{"compound": "La3CoGe2", "space_group": "Pnma", "method": "r2SCAN", "formation energy per atom [eV/atom]": -0.70}
{"compound": "Cs2U2W2O13", "space_group": "P-1", "method": "r2SCAN", "average atomic basin volume of cesium from Bader analysis [Å3]": 37.5, "average atomic basin volume of uranium from Bader analysis [Å3]": 14.3, "average atomic basin volume of tungsten from Bader analysis [Å3]": 10.4, "average atomic basin volume of oxygen from Bader analysis [Å3]": 16.6}
{"compound": "Rb2Ir3NbO12", "space_group": "C2", "method": "r2SCAN", "DOS at the Fermi level (SOC included) [per eV per atom]": 0.30, "cohesion energy calculated with SO coupling [eV/atom]": 4.82}
{"compound": "Y3PtAl5", "space_group": "P-62m", "method": "r2SCAN", "reflectance at a wavelength of 450 nm [%]": 49, "reflectance at a wavelength of 550 nm [%]": 54, "reflectance at a wavelength of 633 nm [%]": 54, "reflectance at a wavelength of 650 nm [%]": 54}
{"compound": "Na2InPuBr6", "space_group": "R3", "method": "HSE06", "calculated Eg (direct) [eV]": 2.74}
{"compound": "KCuP3O9", "space_group": "P1", "method": "r2SCAN shifted to the HSE06 gap", "E_onset (direct absorption, α = 1/μm) [eV]": 4.35, "calculated E_onset − Eg [eV]": 0.04, "E_onset (direct absorption, α = 10/μm) [eV]": 6.85, "absorption coefficient at 589 nm from direct transitions [per μm]": 0.00, "photovoltaic efficiency limit of a 0.5 μm film from direct optical transitions [%]": 0.0}
{"compound": "Rb2HfO3", "space_group": "Cmcm", "method": "r2SCAN", "volume per atom [Å³/atom]": 19.3}
{"compound": "AlSbO4", "space_group": "Cmmm", "method": "r2SCAN", "O 2p orbital occupancy per atom": 5.1, "O 2p-band center vs. VBM (occupied states) [eV]": -3.11}